Relaxed structures from a DFT study of Au on Ga's site in GaAs (F-43m)

They can include metastable forms and reference structures, such as a clean host or a free molecule. Learned potentials proposed many of the starting structures, and made any amorphous part.

A periodic cell (As128AuGa127, charge -1, net moment 1 μB), relaxed in HSE06:
256
Lattice="-11.3671 11.3671 11.3671 11.3671 -11.3671 11.3671 11.3671 11.3671 -11.3671" pbc="T T T"
As 9.885 12.743 -9.887
Ga 11.4 8.57 -8.531
Ga 8.477 11.386 -8.478
As 7.106 7.113 -7.106
As 12.789 7.11 -7.096
As 9.939 9.953 -7.101
As 7.06 12.795 -7.06
Ga 5.688 5.688 -5.688
Ga 11.373 5.689 -5.681
Ga 8.529 8.532 -5.683
Ga 5.655 11.37 -5.655
Ga 8.515 14.212 -5.675
As 7.113 4.268 -4.268
As 12.787 4.262 -4.26
As 4.262 7.101 -4.262
As 9.947 7.107 -4.26
As 7.098 9.946 -4.257
As 9.943 12.787 -4.26
As 4.241 12.794 -4.241
Ga 11.367 2.84 -2.842
Ga 2.844 5.669 -2.844
Ga 8.529 5.686 -2.843
Ga 14.21 5.681 -2.837
Ga 5.681 8.523 -2.839
Ga 11.369 8.528 -2.841
Ga 2.828 11.367 -2.828
Ga 8.52 11.37 -2.84
Ga 5.672 14.218 -2.833
Ga 2.826 17.084 -2.826
As 4.27 4.256 -1.422
As 9.947 4.262 -1.421
As 15.627 4.26 -1.419
As 1.418 7.085 -1.418
As 7.106 7.104 -1.42
As 12.788 7.105 -1.419
As 4.256 9.941 -1.417
As 9.944 9.948 -1.421
As 1.414 12.796 -1.414
As 7.097 12.791 -1.418
As 4.253 15.647 -1.417
As 1.412 18.52 -1.411
Au 0 0 0.001
Ga 5.682 0 0
Ga 11.366 0 0.001
Ga 17.051 0 0
Ga 2.835 2.797 -0.033
Ga 8.525 2.839 -0.001
Ga 14.208 2.839 0.002
Ga 19.897 2.797 0.033
Ga -0.001 5.648 0
Ga 5.685 5.678 -0.005
Ga 11.367 5.684 0.001
Ga 17.048 5.678 0.006
Ga 2.836 8.512 -0.002
Ga 8.524 8.527 0
Ga -0.001 11.367 0.001
Ga 5.676 11.367 0.001
Ga 2.836 14.222 0.003
Ga 8.524 14.207 0.001
Ga -0.001 17.086 0.001
As 7.106 -1.421 1.425
As 12.787 -1.419 1.423
As 18.467 -1.414 1.428
As 4.266 1.414 1.428
As 9.946 1.419 1.423
As 15.627 1.42 1.425
As 1.412 4.213 1.412
As 7.106 4.26 1.42
As 12.786 4.262 1.422
As 18.463 4.257 1.423
As -1.419 7.085 1.419
As 4.253 7.087 1.418
As 9.945 7.105 1.42
As 15.627 7.105 1.421
As 1.414 9.938 1.415
As 7.097 9.943 1.42
As -1.415 12.796 1.415
As 4.256 12.793 1.418
As 9.944 12.786 1.422
As 1.418 15.649 1.419
As -1.413 18.52 1.413
As 1.48 -1.378 1.48
Ga 11.367 -2.84 2.843
Ga 17.049 -2.835 2.838
Ga 8.526 -0.003 2.848
Ga 14.207 0.003 2.848
Ga -0.034 2.796 2.835
Ga 5.684 2.834 2.838
Ga 11.366 2.84 2.843
Ga -2.845 5.669 2.845
Ga 2.826 5.65 2.827
Ga 8.523 5.681 2.838
Ga 14.204 5.686 2.844
Ga -0.003 8.512 2.837
Ga 5.672 8.515 2.834
Ga 11.365 8.528 2.842
Ga -2.829 11.367 2.829
Ga 2.828 11.367 2.829
Ga 8.52 11.364 2.841
Ga 0.002 14.222 2.837
Ga 5.681 14.211 2.84
Ga -2.827 17.084 2.827
Ga 2.844 17.064 2.845
Ga 5.691 -2.845 2.852
Ga 2.889 -0.02 2.889
Ga 17.042 2.845 2.852
As 4.241 9.94 4.242
As -4.242 12.794 4.242
As 7.113 -4.268 4.269
As 12.787 -4.263 4.261
As 4.306 -1.428 4.307
As 9.948 -1.424 4.27
As 15.624 -1.421 4.269
As 1.427 1.414 4.266
As 7.109 1.421 4.269
As 12.785 1.424 4.27
As -1.423 4.256 4.271
As 4.26 4.253 4.261
As 9.946 4.263 4.261
As 15.62 4.268 4.27
As -4.263 7.101 4.263
As 1.417 7.087 4.254
As 7.098 7.099 4.255
As 12.786 7.107 4.262
As -1.418 9.941 4.257
As 9.943 9.946 4.261
As 1.417 12.793 4.257
As 7.098 12.788 4.258
As -1.418 15.647 4.254
As 4.262 15.633 4.263
Ga 5.688 -5.689 5.689
Ga 8.533 -2.852 5.695
Ga 2.851 -2.845 5.692
Ga 14.206 -2.844 5.686
Ga -0.001 0 5.682
Ga 5.711 -0.003 5.712
Ga 11.367 0 5.691
Ga 2.837 2.834 5.684
Ga 8.527 2.844 5.686
Ga 14.2 2.851 5.695
Ga -5.689 5.688 5.689
Ga -0.007 5.678 5.685
Ga 5.678 5.678 5.679
Ga 11.361 5.689 5.683
Ga -2.84 8.523 5.682
Ga 2.833 8.515 5.673
Ga 8.516 8.522 5.676
Ga -5.656 11.37 5.656
Ga -0.001 11.367 5.677
Ga 5.655 11.364 5.656
Ga -2.834 14.219 5.673
Ga 2.839 14.211 5.682
Ga 8.529 14.202 5.683
As 4.268 -4.268 7.114
As 9.949 -4.28 7.114
As 1.423 -1.421 7.107
As 7.125 -1.427 7.126
As 12.784 -1.426 7.111
As 4.268 1.421 7.11
As 9.949 1.426 7.111
As -4.269 4.268 7.114
As 1.419 4.26 7.106
As 7.104 4.266 7.105
As 12.784 4.28 7.114
As -7.107 7.114 7.107
As -1.421 7.104 7.107
As 4.253 7.099 7.099
As 9.944 7.111 7.098
As -4.258 9.946 7.099
As 1.418 9.943 7.098
As 7.06 9.939 7.061
As -7.061 12.795 7.061
As -1.419 12.791 7.098
As 4.257 12.788 7.099
As 9.939 12.782 7.101
As 7.106 15.62 7.107
Ga 8.54 -5.717 8.541
Ga 5.694 -2.852 8.534
Ga 11.369 -2.855 8.531
Ga 2.847 -0.003 8.527
Ga 8.538 0 8.539
Ga -0.002 2.839 8.526
Ga 5.685 2.844 8.528
Ga 11.364 2.855 8.531
Ga -2.844 5.686 8.53
Ga 2.837 5.681 8.524
Ga 8.522 5.697 8.523
Ga -5.683 8.532 8.53
Ga -0.001 8.526 8.525
Ga 5.675 8.522 8.517
Ga 11.334 8.57 8.533
Ga 8.477 11.348 8.479
Ga -8.478 11.386 8.479
Ga -2.841 11.37 8.521
Ga 2.84 11.364 8.521
Ga -5.676 14.212 8.517
Ga 5.682 14.202 8.53
As 4.269 -1.424 9.949
As 1.422 1.419 9.946
As 7.11 1.425 9.95
As -1.422 4.262 9.948
As 4.26 4.262 9.947
As 9.948 4.282 9.949
As -4.261 7.107 9.948
As 1.419 7.105 9.946
As 7.096 7.111 9.945
As -1.422 9.948 9.945
As 4.259 9.946 9.944
As -7.101 9.952 9.94
As 9.886 9.991 9.888
As -9.888 12.744 9.887
As -4.261 12.788 9.944
As 1.42 12.786 9.945
As 7.1 12.782 9.94
As 9.954 -7.153 9.955
As 7.113 -4.28 9.95
As 9.952 -1.429 9.953
Ga 8.531 8.57 11.335
Ga 8.53 -2.855 11.37
Ga 2.842 -2.84 11.368
Ga 0 0 11.368
Ga 5.69 0 11.368
Ga 2.842 2.84 11.367
Ga 8.53 2.855 11.365
Ga -5.682 5.688 11.374
Ga -0.001 5.683 11.368
Ga 5.681 5.689 11.362
Ga -2.842 8.528 11.37
Ga 2.841 8.528 11.366
Ga -8.531 8.569 11.401
As 1.422 -1.419 12.789
As 7.11 -1.426 12.785
As 4.269 1.424 12.787
As -4.261 4.262 12.788
As 1.421 4.262 12.787
As 7.113 4.279 12.785
As -7.097 7.11 12.79
As -1.42 7.105 12.789
As 4.26 7.107 12.787
Ga 5.685 -2.844 14.208
Ga 2.846 0.003 14.209
Ga 0.001 2.839 14.209
Ga 5.694 2.851 14.201
Ga -2.838 5.681 14.211
Ga 2.842 5.686 14.205
As 4.268 -1.421 15.625
As 1.423 1.42 15.628
As -1.42 4.26 15.628
As 4.268 4.268 15.622
Ga 2.851 2.845 17.043
Ga 0.005 5.678 17.05
Ga 2.837 -2.835 17.051
Ga -0.001 0 17.053
As 1.427 -1.414 18.469
As 1.422 4.257 18.464
Ga 0.032 2.797 19.899

A periodic cell (As128AuGa127, charge -2), relaxed in HSE06:
256
Lattice="-11.3671 11.3671 11.3671 11.3671 -11.3671 11.3671 11.3671 11.3671 -11.3671" pbc="T T T"
As 12.779 9.946 -9.945
Ga 11.366 8.516 -8.516
As 7.107 7.082 -7.082
As 12.795 7.098 -7.098
As 9.968 9.943 -7.082
Ga 5.694 5.672 -5.672
Ga 11.376 5.674 -5.674
Ga 8.534 8.516 -5.684
Ga 8.508 14.193 -5.703
As 12.795 4.255 -4.255
As 9.952 7.098 -4.255
As 15.632 7.098 -4.259
As 7.104 9.946 -4.271
As 9.942 12.785 -4.269
As 7.101 15.627 -4.269
As 7.107 4.25 -4.25
Ga 5.685 2.835 -2.834
Ga 11.386 2.825 -2.825
Ga 17.104 2.835 -2.834
Ga 2.847 5.691 -2.848
Ga 8.531 5.677 -2.836
Ga 14.225 5.664 -2.825
Ga 5.687 8.527 -2.849
Ga 11.373 8.519 -2.836
Ga 8.523 11.363 -2.849
Ga 5.679 14.208 -2.849
Ga 2.835 17.058 -2.836
As 7.108 1.417 -1.416
As 12.812 1.416 -1.415
As 18.491 1.441 -1.441
As 15.634 4.238 -1.415
As 4.261 4.263 -1.421
As 9.952 4.26 -1.418
As 1.433 7.117 -1.423
As 7.104 7.105 -1.422
As 12.791 7.098 -1.418
As 9.945 9.946 -1.422
As 4.266 9.951 -1.425
As 1.421 12.789 -1.422
As 7.1 12.784 -1.425
As 4.262 15.63 -1.422
Ga 19.885 2.835 -0.053
Ga 5.683 0 0
Ga 11.39 0 0
Au 17.05 0.001 0.001
Ga 22.71 0 0
Ga 2.834 2.84 -0.004
Ga 8.532 2.841 0.005
Ga 0.011 5.695 -0.01
Ga 5.683 5.684 0
Ga 11.355 5.695 0.011
Ga 17.05 5.661 0
Ga 2.849 8.533 -0.001
Ga 8.517 8.533 0.002
Ga 14.21 8.518 0.005
Ga -0.001 11.367 0
Ga 5.683 11.367 0
Ga 2.849 14.202 0.002
Ga 8.517 14.202 -0.001
Ga 0.011 17.039 0.011
Ga 2.834 19.894 0.005
Ga 14.215 2.835 0.054
As 7.108 -1.417 1.417
As 12.812 -1.415 1.416
As 18.491 -1.441 1.441
As 4.258 1.417 1.417
As 9.954 1.422 1.422
As 15.609 1.442 1.442
As 21.288 1.416 1.416
As 18.466 4.238 1.416
As 1.414 4.26 1.418
As 7.105 4.263 1.421
As 12.765 4.285 1.425
As 4.262 7.105 1.422
As 9.933 7.117 1.424
As 15.629 7.096 1.422
As 1.421 9.946 1.422
As 7.1 9.951 1.426
As -1.422 12.789 1.422
As 4.266 12.784 1.426
As 1.433 15.617 1.424
As -1.399 18.449 1.425
Ga 5.685 -2.834 2.835
Ga 11.386 -2.825 2.825
Ga 17.104 -2.834 2.835
Ga 19.885 -0.053 2.835
Ga 2.834 -0.004 2.841
Ga 8.532 0.005 2.841
Ga 14.215 0.054 2.835
Ga -0.02 2.825 2.825
Ga 5.681 2.835 2.835
Ga 16.997 2.835 2.835
Ga 2.835 5.677 2.836
Ga 8.519 5.691 2.848
Ga -0.007 8.519 2.836
Ga 5.679 8.527 2.85
Ga 11.36 8.531 2.848
Ga 2.843 11.363 2.85
Ga 8.523 11.372 2.85
Ga 0.006 14.203 2.848
Ga 5.687 14.208 2.85
Ga 2.847 17.044 2.848
Ga 11.367 2.851 2.851
Ga 14.199 5.683 2.851
Ga -2.833 17.051 2.851
As 15.634 -1.415 4.238
As 18.466 1.416 4.238
As 12.795 -4.255 4.255
As 7.107 -4.25 4.251
As 4.261 -1.421 4.263
As 9.952 -1.418 4.26
As 1.414 1.418 4.26
As 7.105 1.421 4.263
As 12.765 1.425 4.285
As -1.429 4.255 4.255
As 4.259 4.25 4.25
As 9.938 4.269 4.269
As 15.626 4.285 4.285
As 1.414 7.098 4.255
As 7.101 7.108 4.269
As 12.781 7.112 4.269
As -1.434 9.944 4.251
As 4.262 9.946 4.272
As 9.942 9.949 4.269
As -4.263 12.789 4.263
As 1.424 12.785 4.269
As 7.104 12.789 4.272
As -1.415 15.623 4.269
As 4.265 15.627 4.269
Ga 5.694 -5.672 5.672
Ga 11.376 -5.674 5.674
Ga 2.847 -2.848 5.691
Ga 8.531 -2.836 5.677
Ga 14.225 -2.825 5.664
Ga 0.011 -0.01 5.695
Ga 5.683 0 5.684
Ga 11.355 0.011 5.695
Ga 17.05 0 5.66
Ga 2.835 2.836 5.677
Ga 8.519 2.848 5.691
Ga 14.199 2.851 5.683
Ga -5.695 5.695 5.695
Ga -0.01 5.674 5.674
Ga 5.672 5.672 5.672
Ga 11.357 5.693 5.693
Ga -2.848 8.519 5.677
Ga 2.832 8.516 5.684
Ga 8.508 8.542 5.703
Ga -5.684 11.367 5.684
Ga -0.012 11.357 5.672
Ga 5.683 11.367 5.707
Ga -2.836 14.203 5.691
Ga 2.858 14.193 5.703
As 7.108 -7.082 7.082
As 12.795 -7.098 7.098
As 9.952 -4.255 7.099
As 15.632 -4.259 7.098
As 1.433 -1.423 7.117
As 7.104 -1.422 7.105
As 12.791 -1.418 7.098
As 4.262 1.422 7.105
As 9.933 1.424 7.117
As 15.629 1.422 7.096
As 1.414 4.255 7.098
As 7.101 4.269 7.108
As 12.781 4.269 7.112
As -7.108 7.117 7.117
As -1.429 7.098 7.099
As 4.259 7.082 7.082
As 9.938 7.113 7.113
As -4.262 9.946 7.105
As 1.398 9.943 7.082
As 12.781 9.949 7.108
As 7.099 9.952 7.13
As -7.106 12.789 7.105
As -1.415 12.785 7.108
As 4.267 12.783 7.13
Ga 11.366 -8.516 8.516
Ga 8.534 -5.684 8.516
Ga 5.687 -2.849 8.527
Ga 11.373 -2.836 8.52
Ga 2.849 -0.001 8.533
Ga 8.517 0.002 8.533
Ga 14.21 0.005 8.518
Ga -0.007 2.836 8.52
Ga 5.679 2.85 8.527
Ga 11.36 2.848 8.532
Ga -2.848 5.677 8.52
Ga 2.832 5.684 8.516
Ga 8.508 5.703 8.542
Ga -5.686 8.533 8.533
Ga 0 8.516 8.517
Ga 5.629 8.533 8.533
Ga 11.347 8.542 8.542
Ga 2.849 11.314 8.533
Ga -2.835 11.363 8.527
Ga 8.518 11.421 8.533
As 12.779 -9.945 9.946
As 9.968 -7.082 9.943
As 7.104 -4.271 9.946
As 9.945 -1.422 9.946
As 1.421 1.422 9.946
As -1.434 4.25 9.944
As 4.262 4.272 9.946
As 9.942 4.269 9.949
As -4.262 7.105 9.946
As 1.398 7.082 9.943
As 12.781 7.108 9.949
As -1.413 9.946 9.946
As 4.242 9.926 9.926
As 4.266 -1.425 9.951
As 7.1 1.426 9.951
As 7.099 7.13 9.952
As -7.109 9.951 9.951
As 9.921 9.952 9.952
Ga 2.849 8.533 11.314
Ga 8.523 -2.849 11.363
Ga -0.001 0 11.367
Ga 5.683 0 11.367
Ga 2.843 2.85 11.363
Ga 8.523 2.85 11.372
Ga -5.684 5.684 11.367
Ga -0.012 5.672 11.357
Ga 5.683 5.707 11.367
Ga -2.835 8.527 11.363
Ga 8.518 8.533 11.421
As 9.942 -4.269 12.785
As 1.421 -1.422 12.789
As 7.1 -1.425 12.784
As -1.422 1.421 12.789
As 4.266 1.426 12.784
As -4.263 4.263 12.789
As 1.424 4.269 12.785
As 7.104 4.272 12.789
As -7.106 7.105 12.789
As -1.415 7.108 12.785
As 4.267 7.13 12.783
Ga 8.508 -5.703 14.193
Ga 5.679 -2.849 14.208
Ga 2.849 0.002 14.202
Ga 8.517 -0.001 14.202
Ga 0.006 2.848 14.203
Ga 5.687 2.85 14.208
Ga -2.836 5.691 14.203
Ga 2.858 5.703 14.192
As 7.101 -4.269 15.627
As 4.262 -1.422 15.63
As 1.433 1.424 15.618
As -1.415 4.269 15.623
As 4.265 4.269 15.627
Ga 0.011 0.011 17.039
Ga 2.847 2.848 17.044
Ga 2.835 -2.836 17.058
Ga -2.833 2.851 17.052
As -1.399 1.425 18.449
Ga 2.834 0.005 19.894

A periodic cell (As128AuGa127, net moment 2 μB), relaxed in DD-r2SCAN (8.6% exact exchange):
256
Lattice="-11.3151 11.3151 11.3151 11.3151 -11.3151 11.3151 11.3151 11.3151 -11.3151" pbc="T T T"
Ga 11.343 8.5 -8.482
Ga 8.488 11.306 -8.488
As 7.073 7.077 -7.074
As 12.737 7.066 -7.059
As 9.907 9.901 -7.072
As 7.07 12.73 -7.07
Ga 5.659 5.659 -5.659
Ga 11.315 5.656 -5.652
Ga 8.488 8.489 -5.658
Ga 5.654 11.312 -5.655
Ga 8.486 14.142 -5.656
As 7.072 4.244 -4.244
As 12.729 4.241 -4.239
As 4.242 7.069 -4.242
As 9.9 7.073 -4.242
As 7.07 9.9 -4.242
As 4.241 12.732 -4.241
As 9.9 12.728 -4.241
Ga 5.659 2.827 -2.828
Ga 11.314 2.827 -2.827
Ga 2.826 5.65 -2.827
Ga 8.486 5.658 -2.828
Ga 14.142 5.657 -2.825
Ga 5.655 8.485 -2.827
Ga 11.314 8.488 -2.828
Ga 2.826 11.316 -2.827
Ga 8.483 11.317 -2.827
Ga 5.652 14.149 -2.827
Ga 2.818 16.994 -2.818
As 1.426 1.429 -1.426
As 7.074 1.413 -1.415
As 12.729 1.413 -1.414
As 4.245 4.239 -1.413
As 9.901 4.243 -1.414
As 15.554 4.242 -1.413
As 1.413 7.066 -1.414
As 7.071 7.071 -1.414
As 12.728 7.073 -1.413
As 4.241 9.9 -1.414
As 9.898 9.901 -1.414
As 1.413 12.734 -1.414
As 7.068 12.732 -1.414
As 4.237 15.568 -1.414
As 1.404 18.421 -1.405
Ga 5.659 0.001 0.004
Ga 11.314 -0.001 0
Ga 16.97 0.001 -0.003
Ga 2.83 2.814 0.011
Ga 8.487 2.828 -0.001
Ga 14.142 2.828 0.002
Ga 19.799 2.814 -0.01
Ga -0.001 5.647 0
Ga 5.658 5.656 0.002
Ga 11.314 5.658 0
Ga 16.971 5.655 -0.001
Ga 2.826 8.483 -0.002
Ga 8.485 8.487 0.001
Ga -0.001 11.317 0
Ga 5.654 11.317 0
Ga 2.826 14.151 0
Ga -0.001 16.989 0
Au -0.001 22.504 0
As 7.074 -1.415 1.417
As 12.729 -1.414 1.416
As -1.427 1.429 1.427
As 4.252 1.411 1.428
As 9.9 1.413 1.414
As 15.555 1.413 1.415
As 1.416 4.236 1.417
As 7.075 4.242 1.414
As 12.728 4.243 1.415
As 18.384 4.238 1.414
As -1.414 7.066 1.414
As 4.24 7.068 1.412
As 9.901 7.073 1.414
As 1.408 9.898 1.409
As 7.068 9.901 1.412
As -1.414 12.734 1.414
As 4.238 12.733 1.411
As 1.412 15.568 1.413
As -1.405 18.421 1.405
As 1.5 -1.396 1.501
Ga 5.667 -2.832 2.838
Ga 11.314 -2.828 2.83
Ga 16.973 -2.826 2.827
Ga 8.487 -0.001 2.831
Ga 14.142 0.002 2.832
Ga 0.01 2.814 2.831
Ga 5.664 2.829 2.832
Ga 11.315 2.827 2.828
Ga 16.97 2.827 2.829
Ga -2.828 5.65 2.827
Ga 2.828 5.653 2.829
Ga 8.487 5.657 2.826
Ga 14.143 5.658 2.828
Ga -0.003 8.483 2.827
Ga 5.652 8.485 2.823
Ga 11.315 8.488 2.829
Ga -2.827 11.316 2.827
Ga 2.816 11.318 2.817
Ga 8.483 11.314 2.828
Ga 5.655 14.145 2.825
Ga -0.001 14.151 2.827
Ga -2.819 16.994 2.819
Ga 2.832 16.974 2.833
Ga 2.891 -0.011 2.891
As 7.08 -4.248 4.249
As 12.729 -4.244 4.244
As 9.902 -1.414 4.246
As 15.557 -1.415 4.244
As 7.078 1.414 4.249
As 12.729 1.417 4.247
As -1.414 4.239 4.246
As 4.243 4.24 4.244
As 9.9 4.241 4.24
As 15.557 4.244 4.245
As -4.243 7.069 4.242
As 1.411 7.068 4.241
As 7.066 7.067 4.234
As 12.729 7.073 4.243
As -1.415 9.9 4.241
As 4.222 9.898 4.222
As 9.898 9.9 4.241
As -4.242 12.732 4.242
As 1.41 12.733 4.239
As 7.066 12.729 4.237
As -1.415 15.568 4.238
As 4.244 15.557 4.245
As 4.292 -1.424 4.292
As 1.427 1.411 4.252
Ga 8.477 8.483 5.648
Ga 5.626 11.316 5.627
Ga 5.658 -5.659 5.659
Ga 2.837 -2.832 5.668
Ga 8.491 -2.83 5.663
Ga 14.142 -2.83 5.66
Ga 0.003 0.001 5.66
Ga 5.687 0.001 5.688
Ga 11.315 0.002 5.661
Ga 2.831 2.829 5.665
Ga 8.489 2.83 5.659
Ga 14.141 2.834 5.662
Ga -5.66 5.659 5.659
Ga 0.001 5.656 5.659
Ga 5.656 5.656 5.656
Ga 11.313 5.655 5.652
Ga -2.828 8.485 5.656
Ga 2.822 8.485 5.653
Ga -5.656 11.312 5.655
Ga -0.001 11.317 5.654
Ga 11.311 11.316 5.656
Ga -2.827 14.149 5.653
Ga 2.824 14.145 5.656
Ga 8.483 14.144 5.651
As 7.022 9.891 7.023
As 4.248 -4.248 7.081
As 9.903 -4.247 7.075
As 1.416 -1.415 7.074
As 7.092 -1.418 7.093
As 12.729 -1.415 7.074
As 4.248 1.414 7.078
As 9.904 1.418 7.077
As -4.245 4.244 7.073
As 1.413 4.242 7.076
As 7.07 4.241 7.071
As 12.729 4.253 7.077
As -7.074 7.077 7.074
As -1.415 7.071 7.072
As 4.234 7.067 7.067
As 9.892 7.066 7.059
As -4.243 9.9 7.071
As 1.412 9.901 7.069
As 12.722 9.901 7.072
As -7.071 12.73 7.071
As -1.415 12.732 7.069
As 4.236 12.729 7.066
As 9.887 12.725 7.063
As 7.071 15.555 7.071
Ga 8.423 11.303 8.424
Ga 8.486 -5.662 8.486
Ga 5.662 -2.83 8.492
Ga 11.317 -2.832 8.489
Ga 2.831 -0.001 8.488
Ga 8.498 0.003 8.499
Ga -0.002 2.828 8.488
Ga 5.659 2.83 8.49
Ga 11.315 2.836 8.489
Ga -2.829 5.658 8.487
Ga 2.825 5.657 8.488
Ga 8.482 5.659 8.483
Ga -5.659 8.489 8.489
Ga 0 8.487 8.486
Ga 5.647 8.482 8.478
Ga 11.286 8.499 8.482
Ga -8.489 11.306 8.489
Ga -2.828 11.317 8.483
Ga 2.827 11.314 8.484
Ga 5.65 14.144 8.483
As 9.813 9.919 9.814
As 9.898 -7.079 9.899
As 7.074 -4.247 9.904
As 4.246 -1.414 9.903
As 9.906 -1.417 9.907
As 1.413 1.413 9.901
As 7.076 1.418 9.904
As -1.415 4.243 9.902
As 4.239 4.241 9.901
As 9.902 4.253 9.902
As -4.243 7.073 9.901
As 1.413 7.073 9.902
As 7.058 7.066 9.893
As -7.072 9.901 9.908
As -1.415 9.901 9.899
As 4.24 9.9 9.898
As 7.062 12.725 9.887
Ga 2.829 -2.828 11.315
Ga 8.488 -2.832 11.317
Ga -0.001 -0.001 11.315
Ga 5.66 0.002 11.316
Ga -2.828 2.827 11.315
Ga 2.827 2.827 11.316
Ga 8.488 2.836 11.316
Ga -5.653 5.656 11.316
Ga -0.001 5.658 11.315
Ga 5.651 5.655 11.314
Ga -8.482 8.5 11.343
Ga -2.829 8.488 11.315
Ga 2.828 8.488 11.315
Ga 8.481 8.499 11.287
As 4.243 -4.244 12.73
As 1.416 -1.414 12.73
As 7.073 -1.415 12.73
As -1.415 1.413 12.729
As 4.246 1.417 12.729
As -4.24 4.241 12.729
As 1.414 4.243 12.729
As 7.076 4.253 12.73
As -7.06 7.066 12.737
As -1.414 7.073 12.729
As 4.242 7.073 12.73
As 7.071 9.901 12.723
Ga 5.659 -2.83 14.143
Ga 2.831 0.002 14.143
Ga 0.001 2.828 14.143
Ga 5.662 2.834 14.142
Ga -2.826 5.657 14.143
Ga 2.828 5.658 14.144
As 4.243 -1.415 15.557
As 1.414 1.413 15.556
As -1.414 4.242 15.555
As 4.244 4.244 15.558
Ga 2.826 -2.826 16.973
Ga 2.828 2.827 16.971
Ga -0.002 5.655 16.972
As 1.413 4.238 18.385
Ga -0.011 2.813 19.8
